Simulation summary

Task: estimate the optB86b-vdW on r2SCAN geometries result for Cd migration by the vacancy mechanism in NiSi (Pnma) (on Si's site, paired with a vacancy of Si, axes b < a < c) (remark: not checked against measurements; an upper bound; activation energies built on it missed their lab check).
Answer: migration barrier E<sub>m</sub> (∥ [010]) 1.48 eV, E<sub>m</sub> (3D), upper bound 1.74 eV and E<sub>saddle</sub>,max (solute hops) − E<sub>min</sub> (solute–vacancy pair) 0.34 eV